Calculated properties

Calculations on hexagonal Fe2 Se1 Te1 (P-6m2) (-3% uniaxial strain along [1-100]) with DFT (PBEsol) yield a magnetic moment per atom of 0.8 μ_B/atom.